Within PBEsol on HSE06 geometries, a substitutional tin impurity at the hafnium site neighboring an oxygen self-interstitial in monoclinic hafnium oxide (P21/c) (charge -1, spin 1/2, about C1 symmetry, nucleus: Hf with 7 O at 2.04 to 2.25 Å, 3.19 Å from the atom with the most spin) (remark: this charge is never the stable one; the isotropic part lacks core polarization) is found to have a ¹⁷⁷Hf Fermi contact hyperfine interaction of -9.49 MHz and an axial part (A∥ − A_iso)/2 of the ¹⁷⁷Hf hyperfine tensor of -0.32 MHz. Within RPBE on r²SCAN+rVV10 geometries, one Sr atom on free-standing monolayer 1T-TiS2 with one S vacancy in the upper face (remark: not checked against measurements) is found to have a crossing barrier from the upper face to the lower face, with the landed adatom as initial state of 3.00 eV and a penetration barrier from below, relative to the landing site of 3.17 eV. a Si vacancy near the interface of HfO2/SiO2 on Si(001) (3.0 Å into the Si from interface 1, the upper (001) face of Si against SiO2, at a site bonded to 4 Si, Fermi level at the VBM of Si, against Si) was studied in r2SCAN meta-GGA (remark: one site in one model; a nearby site is lower; a lower state of another sort isn't counted; not converged with the cell's size; not checked against measurements), where its ΔE_f, charge state +1 equals 4.04 eV. Within TASK on r²SCAN geometries, Si3Ge in the P-4m2 structure with 1.04% substitution of Si by Sb (3.8×10²⁰ cm⁻³) (ordered alloy, periodic array of neutral dopants, site beside 2 Si and 2 Ge, at the undoped r2SCAN lattice, site symmetry mm2, no spin-orbit coupling) (remark: the same calculation in HSE06 missed its lab check; another form is close in energy, and other methods may prefer it) is found to have a m_opt,∥c (undoped host, RBA, matched electron concentration) of 0.345 m₀ and a basal-plane (⊥ c) electron conductivity mass of the pristine host under equivalent rigid-band n-type doping of 0.496 m₀. Within RPBE molecular dynamics, one impact of a neutral 8 eV He atom on adsorbate-free W(100) (incident along the normal, on a line that passes 1.29 Å from W at the top and 1.64 Å from W at the top, slab at 0 K) (remark: not checked against measurements; the slab relaxed to another structure in this functional; one trajectory, not a mean) is found to have an E_kin(reflected He) of 6.76 eV and a He energy retention on reflection of 84.5 %. An N atom (bonded to 2 C and Hf) of intact adsorbed HfCp(NMe2)3 on bare RuAl(110) (coverage 1.00 per nm²) was studied in RPBE ΔSCF on r²SCAN+rVV10 geometries (remark: not checked against measurements; partly dissociated, with a bond stretched by over 18%; at best metastable, as a reacted form is lower; the hole is probably overscreened in this small cell; a charge-transfer final state, so the main line may lie higher), where its core-level N 1s binding-energy shift (relative to N bonded to 2 C and Hf in gaseous HfCp(NMe2)3, a mean over 3 such atoms, after adding the adsorbate-free surface's work function) equals -0.36 eV. Within optB88-vdW//rev-vdW-DF2, the reaction Ru(C2H5)Cp(CO)2* + O* → Ru(cyclo[CCHCHCHCH])(C2H5)(CO)2* + OH* on Ru(0001) precovered with 7.5 O per nm² (1.59 nm² cell) (remark: the same calculation in rev-vdW-DF2 missed its lab check on clean surfaces' barriers; an adsorbed state may be short-lived) is found to have a barrier height from the separately adsorbed reactants of 0.91 eV. pyridine adsorbed on hydroxylated monoclinic ZrO2(-111), with 2.3 terminal OH, 2.3 bridging OH and 2.3 H2O per nm² (coverage 0.75 per nm², intact) was studied in r²SCAN+rVV10, where its distortion energy of the surface on adsorption equals 0.30 eV, its adsorbate distortion energy equals 0.02 eV, its adsorbate-surface interaction energy relative to the deformed fragments equals -1.66 eV and its nonlocal dispersion contribution to the adsorption energy equals -0.36 eV. Ir(CH2CHCH2)3 adsorbed on Ir(211) precovered with 5.5 H per nm² (1.82 nm² cell) was studied in rev-vdW-DF2, where its q_ads (Bader) equals -0.16 e, its adsorption-induced work function change equals -1.10 eV and its maximum harmonic vibrational wavenumber of the adsorbate equals 3102 cm-1. Within RPBE on r²SCAN geometries, a substitutional gold impurity at the vanadium site in vanadium nitride (P-6m2) (rich limits set by the pure elements or spontaneous vacancies, ignoring other compounds) (remark: not checked against measurements) is found to have a dissolution energy of Au from bulk Au (V-rich) of 7.20 eV and a dissolution energy of Au from bulk Au (N-rich) of 5.25 eV. molybdenum thermal ALD on the Mo(110) surface by alternating Mo(C6H6)(CO)3 and N2H4 pulses (doses: 10 Pa for 2 s then 100 Pa for 10 s, with 5 s purges) was studied in a mean-field microkinetic model on rev-vdW-DF2 (worse than guessing on published processes) (remark: this model missed its lab check; the model has no sink for the precursor's carbon, so any that stays limits growth; saturation is unsure, as dense layers rebuild the surface; no growth of Mo, with solid C favoured; that may be false, as this functional puts deposition too far uphill), where its net GPC (Mo, 200 °C) equals 0.0063 atoms/nm². H loss from Si3H8* to give SiH3SiH2SiH2* and H* on the Si-terminated (112) facet of tetragonal-phase MoSi2 already carrying 6.5 Br adatoms per nm² (1.24 nm² cell) was studied in RPBE//rev-vdW-DF2 (remark: the surface itself rearranges; the layer has a lower arrangement that the search missed; the layer rearranges into a higher form than its reference, and a lower one may exist; the reactant is unbound in this method, so this means little), where its forward activation barrier from the adsorbed reactant equals 1.79 eV. An interstitial aluminum atom in t-tellurium was studied in HSE06 hybrid DFT (remark: an unsure finite-size correction; a charge may not be stable; a lower state may be missing; spin-orbit coupling matters here, and is left out; this method missed its lab check), where its (3+/+) transition level below the conduction band equals 0.44 eV. Ta solute in trinickel silicide (Pm-3m) (rich limits set by the pure elements or spontaneous vacancies, ignoring other compounds) was studied in RPBE on r²SCAN geometries (remark: the same calculation in r2SCAN missed its lab check; this route is in doubt), where its equilibrium activation energy for diffusion by the Ni vacancy mechanism, relative to its most stable site (Ni-rich limit) equals 4.01 eV and its equilibrium E_a for Ni-vacancy-assisted diffusion from the ground-state site, Si-rich equals 1.46 eV. Within rev-vdW-DF2, the reaction CpH* → (Cp)* + H* on Al-terminated NiAl(100) (remark: not checked against measurements) is found to have an energy of reaction with all species adsorbed separately of -0.10 eV. the gas-phase protolysis WH2(O)Cl2 + H2 → WH3(O)Cl + HCl was studied in ωB97M-V//ωB97X-D3(BJ) (remark: this method missed its lab check on transition metals' reaction enthalpies), where its ΔH of reaction at 298 K equals 85.2 kJ mol⁻¹, its reaction Gibbs free energy (T = 100 °C, p = 1 bar) equals 75.4 kJ mol⁻¹, its reaction Gibbs free energy (T = 200 °C, p = 1 bar) equals 73.0 kJ mol⁻¹, its reaction Gibbs free energy (T = 300 °C, p = 1 bar) equals 70.8 kJ mol⁻¹ and its reaction Gibbs free energy (T = 400 °C, p = 1 bar) equals 68.7 kJ mol⁻¹. One H2O molecule in amorphous GeSe (at one cell's bottleneck, centred 2.07 Å from the nearest atom of the undisturbed glass, closest contact H to Se 2.00 Å) was studied in transition-state theory on r²SCAN+rVV10 (remark: not checked against measurements; a learned potential made the glass; bonds of the glass change; may hold only below about 10^4 Pa; what the saddle joins is unconfirmed; the barrier is only a lower bound for its path; a lower path may be missing; uncertain by an order of magnitude or more; a real film may be far more permeable), where its log10(P in mol/m/s/Pa) for the given cell, dilute-gas regime, 25 °C equals -31.8. Within harmonic transition-state theory on r²SCAN+rVV10//rev-vdW-DF2, the reaction IrCl(CO)3* → IrCl(CO)2* + CO* on Si-terminated IrSi(011) (axes b < a < c) precovered with 3.8 N(CH3)2 per nm² (1.57 nm² cell) (remark: the same calculation in rev-vdW-DF2 missed its lab check on clean surfaces' barriers; the saddle has no imaginary mode on a rigid slab; any barrier to entering the layer is left out; may be too fast, as any rise to the separated fragments isn't counted) is found to have a log10(s_r) at 300 °C, with s_r the reactive sticking coefficient without blocking by the layer of 0.0. The reaction Ta-N + H2 → Ta-H + H-N of one molecule with one Ta-N bond in glassy Ta3N5 (at one 2.18 Å bond picked as typical, with the attacked Ta bonded to 6 N, and the leaving N to 3 Ta at angles of 92° and 95° to the bond) was studied in rev-vdW-DF2 on r²SCAN+rVV10 geometries (remark: the same calculation in r2SCAN+rVV10 missed its lab check on reaction energies; a learned potential made the glass; other bonds change too; the search is unsure in glasses with a metal; the attacked bond doesn't fully break), where its reaction energy ΔE referenced to the isolated molecule and the bare glass, negative if favorable equals 0.60 eV. A Ga atom (bonded to 4 O; 3.43 Å from the defect) at an O vacancy (charge 0; the missing O was bonded to 3 In and 1 Ga; nearest metals In at 1.7 Å, In at 2.0 Å, In at 2.4 Å, Ga at 2.4 Å and Ga at 3.4 Å) in amorphous In-Ga oxide (In:Ga = 1:1) was studied in LAK on r²SCAN geometries (remark: such values missed their lab check; a learned potential made the glass), where its ⁷¹Ga quadrupolar coupling constant C_Q equals 17.5 MHz. Within HSE06 hybrid DFT, a substitutional fluorine impurity at the oxygen site neighboring a substitutional titanium impurity at the magnesium site in rock salt magnesium oxide (in its lowest form at each charge) (remark: not checked against measurements) is found to have a (+/0) donor level above the valence band of 6.23 eV, a pressure coefficient of the (+1/0) transition level relative to the valence band maximum of 17 meV/GPa and a pressure coefficient of the (+1/0) transition level relative to the conduction band, as depth below the CBM of 47 meV/GPa. The band of the bend of SiH bonded to two Cl and Si (the higher in wavenumber of 2 such; one mode per cell) at the reacting site after the step SiH2Cl2(g) → SiHCl2* + H* (at an adatom and the nearest rest atom (bare Si and bare Si)) on clean Si(111)-2×2 with adatoms (1.5 nm² cell) was studied in r²SCAN+rVV10 (remark: not checked against measurements; the product may have lower forms), where its out-of-plane IR intensity per cell equals 0.4 km/mol. Within RPBE//rev-vdW-DF2, the reaction Hf(N(CH3)2)3(NH2)(Cp)* → Hf(N(CH3)2)2(NH2)(Cp)* + N(CH3)2* on Hf/N-terminated HfN(100) is found to have a forward activation barrier from the adsorbed reactant of 0.31 eV. A Ga atom (bonded to 3 C, and to O of the surface) of intact adsorbed GaMe3 on bare anatase TiO2(101) (coverage 0.86 per nm²) was studied in HSE06 ΔSCF on r²SCAN+rVV10 geometries (remark: not checked against measurements), where its Ga 2p3/2 XPS chemical shift vs. Ga bonded to 3 C in gas-phase TMGa equals -1.78 eV. Within r2SCAN meta-GGA, an interstitial oxygen atom neighboring a vacant aluminum site in IrAl3 (P63/mmc) (vacancy on the 2b Al site) (remark: the lattice has imaginary phonons in one or more functionals; may depend on the cell's size) is found to have a relaxation volume V_rel calculated with a supercell of 192 lattice sites of 4.2 Å3, a minimum interatomic distance between the defect atom and Al of 1.84 Å and an O defect to vacant-site-center distance of 1.81 Å. the gas-phase protolysis Ni(CH2CHCH2)Cp + PH3 → Ni(PH2)Cp + CH3CHCH2 was studied in ωB97X-D3(BJ), where its entropy of activation at 298 K with respect to the free reactants (singlet channel, 1 bar standard state) equals -152.2 J/(mol K) and its ZPE(TS) − ΣZPE(isolated reactants) for the singlet path equals -0.7 kJ mol⁻¹. Within r²SCAN with half a core hole, the mean spectrum of 8 random O atoms in amorphous In-Ga-Zn-O (In:Ga:Zn = 3:2:1) (defect-free, quenched sample 4, 1 eV broadening, energy scale calibrated to ZnO's measured peak) (remark: not checked against measurements; a learned potential made the glass) is found to have a σ_peak (O K-edge absorption, 1st of 2 peaks) of 0.92 Mb and an O K-edge XAS peak cross-section (peak 2 of 2) of 0.97 Mb. Within ωB97M-V/SMD//B3LYP-D4, the third transition state in the aqueous cleavage of the Ge-O bond of Ge(OH)F2-OSiH3 (a cluster model of SiGe's oxide) by HF (3 further explicit waters, etchant at 1 mol/L, associative path; at this point: 2 H transfers) is found to have a Wiberg bond index of the Ge–O bond to the leaving group of 0.47, an intrinsic atomic orbital partial charge on the central germanium atom of 1.82 e and an IAO atomic charge on the departing O atom of -0.88 e. The reaction Si-Si + HCl → Si-Cl + H-Si of one molecule with one Si-Si bond in Si52N56H16 model of Si-rich a-SiN:H with 13% hydrogen content (at one 2.43 Å bond picked for a low transition state, with the attacked Si bonded to 1 H, 2 N and 1 Si, and the leaving Si to 3 N and 1 Si at angles of 91°, 98° and 145° to the bond) was studied in PBE0-D3(BJ) on r²SCAN+rVV10 geometries (remark: not checked against measurements; the glass is a bond-switching model), where its E(pre-reaction complex) − E(empty glass) − E(free molecule) equals -0.50 eV. an unsupported ZnO(100) film (NaCl structure, Fm-3m, 8 cation layers) (2×2 cell, with 4 H2O taken up on each face per 36 Å² cell) was studied in r²SCAN+rVV10 (remark: not checked against measurements), where its average surface M–O_5c bond length equals 2.04 Å, its mean net Bader charge of surface O coordinated to 5 metal atoms equals -1.29 e, its average M–OH bond length for surface OH coordinated to 1 cation equals 1.99 Å, its average Bader charge on surface OH species coordinated to 1 metal atom equals -0.69 e, its average metal–OH bond length of surface μ_5-OH equals 2.26 Å and its average Bader charge per surface OH group with 5 cation neighbors equals -0.69 e. the reaction Al(CH3)* → Al* + CH3* on Al-terminated Al3Ti(110) precovered with 10.7 C per nm² (1.4 nm² cell) was studied in optB88-vdW//rev-vdW-DF2 (remark: the same calculation in rev-vdW-DF2 missed its lab check on clean surfaces' barriers; the surface itself rearranges; the layer has a lower arrangement that the search missed; the saddle has no imaginary mode on a rigid slab; may include a further rebuilding of the surface), where its forward activation barrier from the adsorbed reactant equals 0.72 eV. One impact of a neutral 50 eV Ar atom on tetragonal α-cristobalite SiO2(101) with single silanols (4.9 per square nanometre) and 4.9 added HCl per square nanometre (incident along the normal, aimed at a point 0.1 Å from the highest Si atom, on a line that passes 1.42 Å from Cl 2.3 Å above the top and 0.07 Å from H 0.8 Å above the top, slab at 0 K) was studied in r²SCAN+rVV10 on r²SCAN geometries (remark: not checked against measurements; a longer run might end differently; one trajectory, not a mean), where its permanent energy change from the Ar impact (relaxed slab with the Ar and any ejected species at rest, vs. untouched slab and free projectile) equals 5.26 eV.